DFT results

With HSE06, we obtain for F_{O}-Nb_{Zr} in monoclinic ZrO2 (charge +1, spin 1/2, on the O site with 3 Zr at a mean 2.09 Å, about C1 symmetry, nucleus: Nb with 6 O at 1.99 to 2.22 Å and 1 F at 2.23 Å, part of the defect and with the most spin) (remark: transition-metal guests' couplings missed their lab check; much of the isotropic part may be the PAW potential's error; the PAW potential put a test molecule's isotropic part far off; the orbital term is left out, and may be large) a principal component of A(⁹³Nb) with the smallest absolute value of -154 MHz, a principal component of A(⁹³Nb) with the second-largest absolute value of -190 MHz, a ⁹³Nb principal hyperfine coupling constant of largest magnitude of -501 MHz and a core-polarisation contribution to A_iso(⁹³Nb) of -50.7 MHz.
Calculations on the Nb_{Ga} defect in zinc-blende GaP (charge +1, spin 1/2, about D2d symmetry, nucleus: Nb with 4 P at 2.42 Å, part of the defect and with the most spin) with HSE06 (remark: transition-metal guests' couplings missed their lab check; much of the isotropic part may be the PAW potential's error; the PAW potential put a test molecule's isotropic part far off; the orbital term is left out, and may be large) yield a principal component of A(⁹³Nb) with the smallest absolute value of -12.5 MHz, a principal component of A(⁹³Nb) with the second-largest absolute value of -12.5 MHz, a ⁹³Nb principal hyperfine coupling constant of largest magnitude of -226 MHz and a core-polarisation contribution to A_iso(⁹³Nb) of -37.4 MHz.